Simulation summary

Compound; Space group; Case; Functional; Remark; Result
Cl4W; C2/m, #12; neutral native Cl interstitial (Cl_i), Cl-rich environment, 40 atoms per supercell; PET-OMat-S (machine-learned potential); doubtful: it includes the strain energy of another functional's geometry; formation energy 1.12 eV
Al6Sc2Zr; P6/mmm, #191; -; r2SCAN+SOC; -; mean density of states in a window of roughly ±0.4 eV centred on EF 0.346 states/eV per atom
Mg3Zr2; R-3m, #166; -; DFT-HSE06; -; "mean density of states in a window of roughly ±0.4 eV centred on EF 0.527 states/eV per atom; G_Hill 25.22 GPa; VRH Young's modulus 65.70 GPa; c11 119.2 GPa; c12 32.94 GPa; c13 17.66 GPa"
MoS3SeW; Pm, #6; 2D sheet, 2-layer-thick film; PBE0@PBE; -; calculated direct band gap 2.643 eV
Ca2InLaSe4; P2/m, #10; -; DFT-HSE06; -; formation enthalpy -1.80 eV/atom
AsB4NP2(0 1 0) surface; Cm, #8; 6.1 Å slab; TM; -; calculated direct band gap 1.369 eV
HfPd4Si4W3; Pm, #6; -; SevenNet-0 (machine-learned potential); -; elastic-constant Debye temperature TD 231.6 K
LaSeO; Cmce; -; HSE06@PBE; -; calculated energy gap 1.17 eV
CGe2Si2(1 0 0) surface; Imm2, #44; 7.1 Å slab; OFR2; doubtful: the cells may differ in a second way, such as a distortion that only some of them made, so their differences needn't come from the stated change; mean density of states in a window of roughly ±0.2 eV centred on EF 0.241 states/eV per atom
Al2TiV; P4/mmm, #123; neutral Al vacancy (Vac_Al), simulation box of 36 atoms; DFT-HSE06; -; mean density of states in a window of roughly ±0.4 eV centred on EF 0.521 states/eV per atom
Ir2Sc3Zn(1 1 0) surface; P4/mmm, #123; 4.5 Å slab; DFT-r2SCAN; doubtful; mean density of states in a window of roughly ±0.2 eV centred on EF 0.514 states/eV per atom
TaW6(10-10) surface; R-3, #148; 3.4 Å slab; EAM (force field); -; surface energy per unit area 2.84 J/m²